Calculated properties

Compound; Symmetry; System; Functional; Remark; Result; measured
B2 ZrRu(110) surface; Pm-3m; 9.1 Å thick film; LDA; -; E_vac − EF 4.49 eV; -
rock-salt YN; Fm-3m; (110) surface, 6.9 Å film; TPSS; doubtful: it includes the strain energy of another functional's geometry; surface energy 2.19 J/m^2; -
bcc Fe; Im-3m; (111) surface, 6.5 Å film; PBE; -; "average nearest-neighbor distance 2.402 Å; film thickness measured between the outermost atomic centers 5.625 Å; minimum atomic pair distance r_min 2.394 Å"; -
NiAgCu2(100) surface; I-4m2; 5.5 Å thick film; LDA; doubtful: it includes the strain energy of another functional's geometry; surface energy 1.91 J/m^2; -
NiB; Cmcm; (001) surface, 7.5 Å film; r2SCAN+rVV10; -; calculated Eg 0.00 eV; bulk NiB (Cmcm): band gap = 0 eV (metallic, no gap)
Sc2SnGeSb2Te8; C222; -; PET-OMat-S (machine-learned potential); -; highest zone-center phonon frequency of the computed cell 214.1 1/cm; -
In2Al4P3As3; Cm; neutral As vacancy (next to 3 Al and 1 In), relative to the pure elements, supercell of 36 atoms; r2SCAN; -; E_form 4.13 eV; -
Ni2Al5; R-3m; Al-site Ge (site 2 of 3), sublattice concentration 1/20; PBEsol; -; energy of substitution 0.19 eV; -
Zn3In2Te6; P3m1; -; PBEsol0; -; "calculated largest spacing between adjacent energy levels near the Fermi level 0.635 eV; calculated energy gap between occupied and unoccupied states 0.635 eV"; -
hexagonal TiB2; -; -; r2SCAN; -; near-Fermi-level density of states (DOS, window half-width ≈ 0.4 eV) 0.123 states/eV per atom; -
AlB2P3; P3m1; Al-site Zn, sublattice concentration 1/4; PBE; -; "lattice constant a 3.377 Å; unit cell dimension c 8.704 Å; doped-site bond distance d_avg, averaged over the 4 nearest neighbours 2.280 Å; ΔV/V (per-atom volumes) -1.573 %"; -
CsCl-type RbI; Pm-3m; (110) surface, 9.2 Å film; PBEsol+D3; -; surface energy 0.27 J/m^2; -